nickel silicide (NiSi) [No. 59], [001]–[010] shear strain: +1.12%; r2SCAN meta-GGA; mean NN distance 2.333 Å; smallest first-neighbour distance of silicon 2.333 Å; distance from Si to its farthest first-shell neighbor 2.379 Å